First-principles data

4-layer GaS with AbbA CaaC AccA CaaC stacking, stacking written from the bottom layer up, anion sites capitalized by r2SCAN+rVV10 -> lattice parameter fixed to that of the isolated monolayer 3.576 Å
α-In2Se3-type monolayer of GaInS3 (S-Ga-S-In-S from the bottom), polar initial geometry, 4-coordinated metal lower and 6-coordinated metal upper, then relaxed by DFT (LDA) (remark: not checked against measurements) -> lattice parameter a 3.707 Å, separation of the two outermost atomic planes 6.05 Å, middle anion height relative to the mean metal height, up positive 0.274 Å, out-of-plane 2D polarization (positive upward) -14.40 pC/m, ΔV (vacuum above minus vacuum below) -1.626 V
two-layer WSSe stack with atomic planes Se, W, S, S, W, Se from bottom to top, under interlayer sliding from AbA BcB into AbA CaC stacking, with +2% biaxial strain applied, stacking notation starts at the bottom, capitals mark anions by optB86b-vdW (remark: not checked against measurements) -> lattice constant (fixed at the monolayer value under this strain) 3.296 Å, change in electrostatic potential difference across the slab (vacuum above minus vacuum below) 148.3 mV, switchable vertical polarization in 2D (half the absolute difference in areal dipole density between the two states) 0.656 pC/m, 2D elastic stiffness constant C11 of the monolayer 118.7 N/m, 2D elastic stiffness constant C12 of the monolayer 23.5 N/m
α-In2Se3-type single layer of AlGaSSe2 whose five atomic planes run Se, Al, S, Ga, Se from the bottom up, polar initial geometry, 4-coordinated metal lower and 6-coordinated metal upper, then relaxed by DFT (LDA) (remark: not checked against measurements; another form is lower than the polar one) -> lattice parameter a 3.688 Å, separation of the two outermost atomic planes 6.05 Å, middle anion height relative to the mean metal height, up positive 0.337 Å, out-of-plane 2D polarization (positive upward) -12.20 pC/m, ΔV (vacuum above minus vacuum below) -1.378 V
a bilayer of GaSe-type In2SeTe (Se-In-In-Te from the bottom) sliding from AbbA BccB to AbbA CaaC stacking, sites lettered from the bottom, anions in capitals by r2SCAN+rVV10 -> lattice parameter fixed to that of the isolated monolayer 4.154 Å
a bilayer of HfSSe (S-Hf-Se from the bottom) on ZrS2 sliding from AbC AcB to AbC BaC stacking, sites lettered from the bottom, anions in capitals, strained to a common lattice by r2SCAN+rVV10 (remark: not checked against measurements) -> lattice parameter a 3.682 Å, biaxial strain in the ZrS2 layer 0.14 %, biaxial strain of the HfSSe (S-Hf-Se from the bottom) layer -0.14 %, magnitude of ΔV across a lone HfSSe layer on this lattice 0.052 V, change in electrostatic potential difference across the slab (vacuum above minus vacuum below) -44.6 mV, switchable vertical polarization in 2D (half the absolute difference in areal dipole density between the two states) 0.197 pC/m
bilayer of boron phosphide on MoSSe (S-Mo-Se from the bottom) sliding from AbA Bc to AbA Ca stacking, registry given bottom first, anions in caps, strained to a shared lattice constant a by optB86b-vdW (remark: not checked against measurements) -> lattice parameter a 3.218 Å
a bilayer of HfSSe (S-Hf-Se from the bottom) on HfS2 sliding from AbC AcB to AbC BaC stacking, sites lettered from the bottom, anions in capitals, strained to a common lattice by r2SCAN+rVV10 (remark: not checked against measurements) -> lattice parameter a 3.656 Å, biaxial strain in the HfS2 layer 0.80 %, biaxial strain of the HfSSe (S-Hf-Se from the bottom) layer -0.83 %, magnitude of ΔV across a lone HfSSe layer on this lattice 0.040 V, change in electrostatic potential difference across the slab (vacuum above minus vacuum below) -48.9 mV, switchable vertical polarization in 2D (half the absolute difference in areal dipole density between the two states) 0.216 pC/m
a bilayer of MoSiGeN4 (N-Ge-N-Mo-N-Si-N from the bottom) on MoSiGeN4 (N-Si-N-Mo-N-Ge-N from the bottom) sliding from AbBcBbA BaAcAaB to AbBcBbA CbBaBbC stacking, sites lettered from the bottom, anions in capitals by DFT (LDA) (remark: not checked against measurements) -> lattice parameter fixed to that of the isolated monolayer 2.927 Å, sliding barrier (out of AbBcBbA BaAcAaB stacking) 36.75 meV per unit cell, sliding barrier per area (out of AbBcBbA BaAcAaB stacking) 4.952 meV/Å², sliding barrier (out of AbBcBbA CbBaBbC stacking) 0.68 meV per unit cell, peak interlayer shear stress (out of AbBcBbA BaAcAaB stacking) 1047 MPa
bilayer of GaSe-type GaInS2 (S-Ga-In-S from the bottom) on PtSe2 sliding from AbC AbbA to AbC BccB stacking, registry given bottom first, anions in caps, strained to a shared lattice constant a by rev-vdW-DF2 (remark: not checked against measurements) -> lattice parameter a 3.723 Å, change in electrostatic potential difference across the slab (vacuum above minus vacuum below) -85.5 mV, switchable vertical polarization in 2D (half the absolute difference in areal dipole density between the two states) 0.379 pC/m
bilayer of GaSe-type Ga2SSe (S-Ga-Ga-Se from the bottom) on PtSe2 sliding from AbC AbbA to AbC BccB stacking, registry given bottom first, anions in caps, strained to a shared lattice constant a by rev-vdW-DF2 (remark: not checked against measurements) -> lattice parameter a 3.702 Å, change in electrostatic potential difference across the slab (vacuum above minus vacuum below) -79.9 mV, switchable vertical polarization in 2D (half the absolute difference in areal dipole density between the two states) 0.354 pC/m
a bilayer of H-MoSeTe (Se-Mo-Te from the bottom) sliding from AbA BcB to AbA CaC stacking, sites lettered from the bottom, anions in capitals by DFT (LDA) (remark: not checked against measurements) -> lattice parameter fixed to that of the isolated monolayer 3.355 Å, change in electrostatic potential difference across the slab (vacuum above minus vacuum below) 141.7 mV, switchable vertical polarization in 2D (half the absolute difference in areal dipole density between the two states) 0.627 pC/m, sliding energy barrier from AbA BcB stacking 29.39 meV per unit cell, sliding barrier per area (out of AbA BcB stacking) 3.015 meV/Å², interlayer sliding barrier starting from the AbA CaC configuration 17.16 meV per unit cell
parallel WSi2N4 bilayer sliding from AbBcBbA BcCaCcB to AbBcBbA CaAbAaC stacking, with +4% biaxial strain applied, stacking notation starts at the bottom, capitals mark anions by r2SCAN+rVV10 (remark: not checked against measurements) -> lattice constant (fixed at the monolayer value under this strain) 3.011 Å, change in electrostatic potential difference across the slab (vacuum above minus vacuum below) -410.1 mV, switchable vertical polarization in 2D (half the absolute difference in areal dipole density between the two states) 1.815 pC/m, interlayer E_bind 27.30 meV/Å^2, barrier height along the sliding path 17.43 meV per unit cell, sliding barrier per area ΔE/A 2.220 meV/Å^2
bilayer of WSiGeN4 (N-Si-N-W-N-Ge-N from the bottom) on MoSi2N4 sliding from AbBcBbA BaAcAaB to AbBcBbA CbBaBbC stacking, registry given bottom first, anions in caps, strained to a shared lattice constant a by optB86b-vdW (remark: not checked against measurements) -> lattice parameter a 2.929 Å, change in electrostatic potential difference across the slab (vacuum above minus vacuum below) -0.4 mV, switchable vertical polarization in 2D (half the absolute difference in areal dipole density between the two states) 0.002 pC/m, peak interlayer shear stress (out of AbBcBbA BaAcAaB stacking) 1203 MPa
a bilayer of α-In2Se3-type Al2Se3 (fourfold side up) on α-In2Se3-type Al2Se3 (fourfold side down) sliding from AbBcA BaCcB to AbBcA CbAaC stacking, sites lettered from the bottom, anions in capitals by r2SCAN+rVV10 (remark: not checked against measurements) -> lattice parameter fixed to that of the isolated monolayer 3.748 Å, magnitude of the electrostatic potential difference between the vacua on either side of a lone α-In2Se3-type Al2Se3 layer on this lattice 1.949 V, change in electrostatic potential difference across the slab (vacuum above minus vacuum below) -33.1 mV, switchable vertical polarization in 2D (half the absolute difference in areal dipole density between the two states) 0.147 pC/m, interlayer E_bind 15.60 meV/Å^2, theoretical shear strength for interlayer slip 262 MPa
ZrSSe/SnSe2 van der Waals bilayer sliding from AbC AbC to AbC BcA stacking, upper ZrSSe layer with Se facing SnSe2, S facing vacuum and Zr in between, registry given bottom first, anions in caps, strained to a shared lattice constant a by r2SCAN+rVV10 (remark: not checked against measurements) -> lattice parameter a 3.773 Å, biaxial strain in the SnSe2 layer -1.11 %, biaxial strain of the ZrSSe (Se-Zr-S from the bottom) layer 1.07 %, magnitude of ΔV across a lone ZrSSe layer on this lattice 0.092 V, change in electrostatic potential difference across the slab (vacuum above minus vacuum below) 55.5 mV, switchable vertical polarization in 2D (half the absolute difference in areal dipole density between the two states) 0.246 pC/m
parallel bilayer of Bi2Se3 sliding from AbCaB CaBcA to AbCaB AbCaB stacking, stacking written from the bottom layer up, anion sites capitalized by rev-vdW-DF2 (remark: not checked against measurements) -> lattice parameter fixed to that of the isolated monolayer 4.141 Å
HfSe2-supported SnSSe layer (Se-Sn-S bottom to top) under the AbC AcB → AbC BaC sliding transition, registry given bottom first, anions in caps, strained to a shared lattice constant a by r2SCAN+rVV10 (remark: not checked against measurements) -> lattice parameter a 3.742 Å, biaxial strain in the HfSe2 layer -0.16 %, biaxial strain of the SnSSe (Se-Sn-S from the bottom) layer 0.16 %, magnitude of ΔV across a lone SnSSe layer on this lattice 0.302 V, change in electrostatic potential difference across the slab (vacuum above minus vacuum below) -86.1 mV, switchable vertical polarization in 2D (half the absolute difference in areal dipole density between the two states) 0.381 pC/m
a 6-layer stack of WSe2 in AbA CaC AbA BcB CaC AbA stacking, sites lettered from the bottom, anions in capitals by DFT (LDA) (remark: not checked against measurements) -> lattice parameter fixed to that of the isolated monolayer 3.252 Å, potential step ΔV (upper minus lower vacuum) -196.9 mV, out-of-plane 2D polarization (positive upward) -1.743 pC/m
an antiparallel bilayer of GaSe-type AlSe on ZrS2 sliding from AbC AccA to AbC BaaB stacking, sites lettered from the bottom, anions in capitals, strained to a common lattice by DFT (LDA) (remark: not checked against measurements) -> lattice parameter a 3.651 Å, change in electrostatic potential difference across the slab (vacuum above minus vacuum below) -87.7 mV, switchable vertical polarization in 2D (half the absolute difference in areal dipole density between the two states) 0.388 pC/m, energy barrier to sliding out of AbC AccA stacking 24.84 meV per unit cell, area-normalised sliding barrier out of AbC AccA stacking 2.151 meV/Å^2, ΔEs per unit cell, starting from AbC BaaB stacking 2.99 meV per unit cell
3-layer stack of α-In2Se3-type Ga2Se3 (fourfold side down) in AbBcA BaAcB AbBcA stacking, stacking written from the bottom layer up, anion sites capitalized by rev-vdW-DF2 (remark: not checked against measurements) -> lattice parameter fixed to that of the isolated monolayer 3.808 Å
an antiparallel bilayer of CdBr2 sliding from AbC AcB to AbC BaC stacking, sites lettered from the bottom, anions in capitals by rev-vdW-DF2 (remark: not checked against measurements) -> lattice parameter fixed to that of the isolated monolayer 3.980 Å, change in electrostatic potential difference across the slab (vacuum above minus vacuum below) -6.2 mV, switchable vertical polarization in 2D (half the absolute difference in areal dipole density between the two states) 0.028 pC/m, 2D elastic stiffness constant C11 of the monolayer 29.0 N/m, 2D elastic stiffness constant C12 of the monolayer 9.5 N/m
bilayer of GaSe-type Ga2SeTe (Se-Ga-Ga-Te from the bottom) sliding from AbbA BaaB to AbbA CbbC stacking, stacking written from the bottom layer up, anion sites capitalized by optB86b-vdW (remark: not checked against measurements) -> lattice parameter fixed to that of the isolated monolayer 3.935 Å, change in electrostatic potential difference across the slab (vacuum above minus vacuum below) -28.6 mV, switchable vertical polarization in 2D (half the absolute difference in areal dipole density between the two states) 0.127 pC/m
bilayer of GaSe-type GaInS2 (S-Ga-In-S from the bottom) on GaSe-type GaInS2 (S-In-Ga-S from the bottom) sliding from AbbA BccB to AbbA CaaC stacking, stacking written from the bottom layer up, anion sites capitalized by optB86b-vdW (remark: not checked against measurements) -> lattice parameter fixed to that of the isolated monolayer 3.724 Å, change in electrostatic potential difference across the slab (vacuum above minus vacuum below) 12.8 mV, switchable vertical polarization in 2D (half the absolute difference in areal dipole density between the two states) 0.057 pC/m, theoretical shear strength for interlayer slip 338 MPa, 2D elastic stiffness constant C11 of the monolayer 70.1 N/m, 2D elastic stiffness constant C12 of the monolayer 18.3 N/m
bilayer of GaSe-type Ga2SeTe (Se-Ga-Ga-Te from the bottom) on ZrSe2 sliding from AbC AbbA to AbC BccB stacking, registry given bottom first, anions in caps, strained to a shared lattice constant a by r2SCAN+rVV10 (remark: not checked against measurements) -> lattice parameter a 3.854 Å, biaxial strain in the ZrSe2 layer 1.65 %, biaxial strain of the GaSe-type Ga2SeTe (Se-Ga-Ga-Te from the bottom) layer -1.54 %, magnitude of the electrostatic potential step across a lone GaSe-type Ga2SeTe layer on this lattice 0.336 V, change in electrostatic potential difference across the slab (vacuum above minus vacuum below) -21.2 mV, switchable vertical polarization in 2D (half the absolute difference in areal dipole density between the two states) 0.094 pC/m
CdI2 bilayer with antiparallel layers shifting laterally from AbC AcB to AbC BaC stacking order, stacking written from the bottom layer up, anion sites capitalized by rev-vdW-DF2 (remark: not checked against measurements) -> lattice parameter fixed to that of the isolated monolayer 4.244 Å, change in electrostatic potential difference across the slab (vacuum above minus vacuum below) -16.2 mV, switchable vertical polarization in 2D (half the absolute difference in areal dipole density between the two states) 0.072 pC/m, 2D elastic stiffness constant C11 of the monolayer 27.4 N/m, 2D elastic stiffness constant C12 of the monolayer 9.0 N/m
CdCl2 bilayer with antiparallel layers shifting laterally from AbC AcB to AbC BaC stacking order, stacking written from the bottom layer up, anion sites capitalized by r2SCAN+rVV10 -> lattice parameter fixed to that of the isolated monolayer 3.812 Å
a parallel bilayer of MgBr2 on GaSe sliding from AbbA BcA to AbbA CaB stacking, sites lettered from the bottom, anions in capitals, strained to a common lattice by DFT (LDA) (remark: not checked against measurements) -> lattice parameter a 3.723 Å, change in electrostatic potential difference across the slab (vacuum above minus vacuum below) 20.5 mV, switchable vertical polarization in 2D (half the absolute difference in areal dipole density between the two states) 0.091 pC/m, ΔE_slide from AbbA BcA stacking 11.90 meV per unit cell, sliding barrier per area (out of AbbA BcA stacking) 0.991 meV/Å², sliding energy barrier from AbbA CaB stacking 10.14 meV per unit cell
6-layer MoS2 with AbA BcB CaC AbA CaC AbA stacking, stacking written from the bottom layer up, anion sites capitalized by rev-vdW-DF2 (remark: not checked against measurements) -> lattice parameter fixed to that of the isolated monolayer 3.163 Å, potential step ΔV (upper minus lower vacuum) -189.9 mV, out-of-plane 2D polarization (positive upward) -1.681 pC/m
bilayer of GaSe-type Ga2SeTe (Se-Ga-Ga-Te from the bottom) on SnSe2 sliding from AbC AbbA to AbC BccB stacking, registry given bottom first, anions in caps, strained to a shared lattice constant a by optB86b-vdW (remark: not checked against measurements) -> lattice parameter a 3.883 Å
parallel bilayer of boron phosphide sliding from Ab Bc to Ab Ca stacking, stacking written from the bottom layer up, anion sites capitalized by optB86b-vdW (remark: not checked against measurements) -> lattice parameter fixed to that of the isolated monolayer 3.212 Å, change in electrostatic potential difference across the slab (vacuum above minus vacuum below) -314.8 mV, switchable vertical polarization in 2D (half the absolute difference in areal dipole density between the two states) 1.394 pC/m, theoretical shear strength for interlayer slip 323 MPa, 2D elastic stiffness constant C11 of the monolayer 145.7 N/m, 2D elastic stiffness constant C12 of the monolayer 39.3 N/m
bilayer of BiTeBr (Br-Bi-Te from the bottom) on BiTeBr (Te-Bi-Br from the bottom) sliding from AbC AbC to AbC BcA stacking, stacking written from the bottom layer up, anion sites capitalized by DFT (LDA) (remark: not checked against measurements) -> lattice parameter fixed to that of the isolated monolayer 4.211 Å, interlayer slip barrier from AbC AbC stacking 20.46 meV per unit cell, sliding barrier per unit area out of AbC AbC stacking 1.332 meV/Å^2, interlayer sliding barrier out of the AbC BcA stacking 17.61 meV per unit cell, ideal interlayer shear strength for sliding from AbC AbC stacking 283 MPa